compound & space group & method & remark & minimum optical phonon frequency ω_min at the Γ point (imaginary modes negative) [cm^-1] \\
\hline
lanthanum orthoferrite & No. 221 & r²SCAN & doubtful & 71.89 \\
ScBaO₆I & No. 149 & SevenNet-0 (machine-learned potential) & - & 85.49 \\
SnCu₄Pt₃ & No. 12 & GGA-PBEsol & - & 68.24 \\
SnAlAgSc & No. 47 & HSE12s & - & 66.53 \\
Mo₅CrTa₆ & No. 71 & GGA-PBEsol & - & 114.2 \\
BiCa₅PO₂ & No. 8 & MACE-MPA-0 (machine-learned potential) & - & 65.50 \\
CuAgCo₄ & No. 38 & EAM (force field) & - & 116.8 \\
MgCdHgSe3 & C2221 & PET-MAD-S 1.6+D3(BJ) (machine-learned potential) & - & 15.93 \\